First-principles data

[LAK] Ga4AsN3 (P-43m) (remark: doubtful: it includes the strain energy of another functional's geometry): GaAs–GaN mixing energy (F-43m endmembers as reference) = 319.0 meV per atom